First-principles data

[r2SCAN+rVV10] amorphous SiO2 with 1.4 free OH per nm², etch step (*O)2Si(OH)2 + H2O(g) → (*O)Si(OH)3 + *OH (H2O breaking the Si-O back bond; once the site has reacted with 1 H2O), at the Si that starts bonded to O at 1.61, O at 1.63, O at 1.63 and O at 1.64 Å, whose 1.61 Å bond breaks, 1.45 nm² cell (remark: one patch of a glass that a learned potential made; one site of one small amorphous model; the surface is metastable, as it has a lower form): ZPE(TS) − ZPE(adsorbed reactant) = -0.07 eV, ZPE(TS) − ZPE(separated reactants) = 0.04 eV, zero-point contribution to the adsorption energy of the reactant = 0.11 eV, ZPE(product) − ZPE(separated reactants) = 0.07 eV